Simulation summary

With PBEsol on r2SCAN geometries, we obtain for Pt on Ta's site in amorphous Ta4N5 (mean over sites) (remark: not checked against measurements; a learned potential made the glass; some hops differ from the host atom's; only 1 site gave a value; sites were chosen for an easy hop of the host's atom) a binding energy with an adjacent tantalum vacancy, positive when binding is favorable of -0.12 eV and an excess activation energy of vacancy-mediated hopping over Ta's own (hop barrier difference less vacancy binding) of 1.14 eV.

Calculations on Bi substituting for Ta in amorphous Cu50Ta50 (mean over sites) with RPBE on r2SCAN geometries (remark: not checked against measurements; a learned potential made the glass; only 2 sites gave a value; sites were chosen for an easy hop of the host's atom) yield a binding energy with an adjacent tantalum vacancy, positive when binding is favorable of 0.65 eV.

With PBEsol on r2SCAN geometries, we obtain for Pt substituting for Ta in amorphous Ta75Si25 (mean over sites) (remark: not checked against measurements; a learned potential made the glass; sites were chosen for an easy hop of the host's atom) a binding energy with an adjacent tantalum vacancy, positive when binding is favorable of 0.14 eV, an Em (hop into adjacent Ta vacancy) of 0.89 eV and an excess activation energy of vacancy-mediated hopping over Ta's own (hop barrier difference less vacancy binding) of 0.36 eV.

Calculations on Ge substituting for Ta in amorphous Ta39Al14N47 (mean over sites) with PBEsol on r2SCAN geometries (remark: not checked against measurements; a learned potential made the glass; sites were chosen for an easy hop of the host's atom) yield a binding energy with an adjacent tantalum vacancy, positive when binding is favorable of -0.54 eV, an Em (hop into adjacent Ta vacancy) of 0.40 eV and an excess activation energy of vacancy-mediated hopping over Ta's own (hop barrier difference less vacancy binding) of -0.42 eV.